Calculated properties

- vitreous SiO2, one CH4 molecule, bottleneck of one cell, ring = 7 Si + 7 O, d(bottleneck center–nearest atom) = 2.02 Å in the unperturbed host, guest–host d_min = 1.96 Å for H···O: r2SCAN on r2SCAN+rVV10 geometries (remark: not checked against measurements; a learned potential made the glass) permeation activation energy EP (maximum along the most favorable pathway through the glass, measured from the free gas) 1.74 eV, Ea for diffusion (highest transition state on the easiest route through the glass vs. the most stable site) 1.77 eV